Calculated properties

Compound, Symmetry, Case, Functional, Remark, Result
Sn3SiGe2, "Imm2, #44", (001) plane strained biaxially by -1%, PBE, -, "energy relative to the unstrained cell 1.538 meV/atom; mean in-plane stress, positive in tension -0.840 GPa"
InGa3O6, Cm, +0.8% uniaxial strain along [001], PBE, -, "energy relative to the unstrained cell 0.417 meV/atom; uniaxial stress, positive in tension 1.542 GPa"
half-Heusler titanium cobalt antimonide, "F-43m, #216", (111) plane strained biaxially by +1.2%, PET-OMat-S (machine-learned potential), -, "energy relative to the unstrained cell 3.391 meV/atom; mean in-plane stress, positive in tension 2.652 GPa"
Co5Ge2Si3, "P4/mmm, #123", (001) plane strained biaxially by +2.25%, SevenNet-0 (machine-learned potential), -, "energy relative to the unstrained cell 7.966 meV/atom; mean in-plane stress, positive in tension 5.074 GPa"
SiGe, "Pm, #6", uniaxial [001] strain of -3%, MACE-MPA-0 (machine-learned potential), -, "energy relative to the unstrained cell 7.336 meV/atom; uniaxial stress, positive in tension -3.583 GPa"
InGaN2, P3m1, +1.5% shear strain between [11-20] and [1-100], GFN1-xTB (tight binding), -, energy relative to the unstrained cell 0.404 meV/atom; shear stress 0.579 GPa
orthorhombic lithium indium sulfide, -, "[100], [010] shear strain component = +2.25%", PBE, -, energy relative to the unstrained cell 0.633 meV/atom; shear stress 0.386 GPa
CdHgS2, "P3m1, #156", "ε = +2% along [0001], all other strain components zero", PBE, -, "energy relative to the unstrained cell 2.755 meV/atom; uniaxial stress, positive in tension 1.659 GPa"
Fe3Co7, Amm2, +1% biaxial strain in the (001) plane, SevenNet-0 (machine-learned potential), -, "energy relative to the unstrained cell 1.280 meV/atom; mean in-plane stress, positive in tension 1.822 GPa"
LaYSc2O6, "P-3m1, #164", "[11-20], [0001] shear strain component = +1.8%", MACE-MPA-0+D3(BJ) (machine-learned potential), -, energy relative to the unstrained cell 1.152 meV/atom; shear stress 1.438 GPa
In6AlP5As2, "R3m, #160", (0001) plane strained biaxially by +3%, PBEsol, -, "energy relative to the unstrained cell 17.75 meV/atom; mean in-plane stress, positive in tension 3.686 GPa"
magnesium germanium nitride (MgGeN2), "R-3m, #166", uniaxial [0001] strain of +0.8%, PBE, -, "energy relative to the unstrained cell 0.727 meV/atom; uniaxial stress, positive in tension 3.216 GPa"
LiYAgP2, "Pmmm, #47", uniaxial [010] strain of -1%, PET-MAD-S 1.6 (machine-learned potential), doubtful: it relaxed to a cell whose proportions differ from the given one's by over 8%, "energy relative to the unstrained cell 0.769 meV/atom; uniaxial stress, positive in tension -1.249 GPa"
Si4GeC3, P-43m, -1% biaxial strain in the (001) plane, PBE, -, "energy relative to the unstrained cell 2.259 meV/atom; mean in-plane stress, positive in tension -2.909 GPa"
ScAl7N8, "Cm, #8", "[100], [001] shear strain component = +4.5%", PET-OMat-S (machine-learned potential), -, energy relative to the unstrained cell 7.102 meV/atom; shear stress 4.584 GPa
SnW2MoS8, P3m1, -3% uniaxial strain along [11-20], GFN1-xTB (tight binding), doubtful: it relaxed to a cell whose proportions differ from the given one's by over 8%, "energy relative to the unstrained cell 9.345 meV/atom; uniaxial stress, positive in tension -6.057 GPa"
lanthanum yttriate (LaYO3), "P3m1, #156", (10-10) plane strained biaxially by +2.25%, PBE, -, "energy relative to the unstrained cell 2.898 meV/atom; mean in-plane stress, positive in tension 1.435 GPa"
GeSb2Se4, "R-3m, #166", "+1.5% biaxial strain parallel to (0001), zero out-of-plane strain", PBEsol, -, "energy relative to the unstrained cell 3.739 meV/atom; mean in-plane stress, positive in tension 1.594 GPa"
Sn2GeSi5, "R3m, #160", (100) plane strained biaxially by +2%, PBEsol, -, "energy relative to the unstrained cell 8.738 meV/atom; mean in-plane stress, positive in tension 2.908 GPa"
Ni3Cu2Al5, "P4/mmm, #123", uniaxial [110] strain of -1.5%, PBE, doubtful, energy relative to the unstrained cell 1.457 meV/atom
BeZnSeTe, "Pmm2, #25", (100) plane strained biaxially by +3.6%, PET-MAD-S 1.6+D3(BJ) (machine-learned potential), -, "energy relative to the unstrained cell 10.25 meV/atom; mean in-plane stress, positive in tension 1.870 GPa"
In4Se3S, "P3m1, #156", (0001) plane strained biaxially by +2%, LDA, -, "energy relative to the unstrained cell 5.355 meV/atom; mean in-plane stress, positive in tension 1.491 GPa"
GaAl2P3, P3m1, -0.5% biaxial strain in the (11-20) plane, GFN1-xTB (tight binding), -, "energy relative to the unstrained cell 0.430 meV/atom; mean in-plane stress, positive in tension -0.674 GPa"
t-zirconium oxide, -, (110) plane strained biaxially by -3%, PET-OMat-S (machine-learned potential), -, "energy relative to the unstrained cell 26.08 meV/atom; mean in-plane stress, positive in tension -12.98 GPa"
monoclinic indium(II) selenide, -, (010) plane strained biaxially by +0.75%, PBE+D3(BJ), -, "energy relative to the unstrained cell 0.750 meV/atom; mean in-plane stress, positive in tension 0.625 GPa"
Mo5Ge3, I4/mcm, -1.6% biaxial strain in the (001) plane, PET-MAD-S 1.6 (machine-learned potential), -, "energy relative to the unstrained cell 10.24 meV/atom; mean in-plane stress, positive in tension -6.973 GPa"
HfZrSe4, "P2_1/m, #11", uniaxial [100] strain of -1%, SevenNet-l3i5 (machine-learned potential), -, "energy relative to the unstrained cell 0.444 meV/atom; uniaxial stress, positive in tension -0.607 GPa"
HfSnSeS3, -, "ultrathin sheet, +1.6% in-plane uniaxial strain perpendicular to the shortest lattice vector", PBE, -, "energy relative to the unstrained cell 1.601 meV/atom; uniaxial stress, positive in tension 0.867 N/m"
zinc-blende aluminium nitride, -, uniaxial [111] strain of +1.6%, MACE-MPA-0 (machine-learned potential), -, "energy relative to the unstrained cell 3.256 meV/atom; uniaxial stress, positive in tension 6.087 GPa"
TaMo3Se8, "P-6m2, #187", (0001) plane strained biaxially by +0.8%, PBE+D3(BJ), -, "energy relative to the unstrained cell 1.534 meV/atom; mean in-plane stress, positive in tension 1.681 GPa"
B2 ScAl, "Pm-3m, #221", (001) plane strained biaxially by -2.4%, PET-OMAD-S (machine-learned potential), -, "energy relative to the unstrained cell 3.744 meV/atom; mean in-plane stress, positive in tension -1.095 GPa"
SiSn, "Imm2, #44", uniaxial [100] strain of -2%, GFN1-xTB (tight binding), -, "energy relative to the unstrained cell 2.600 meV/atom; uniaxial stress, positive in tension -1.442 GPa"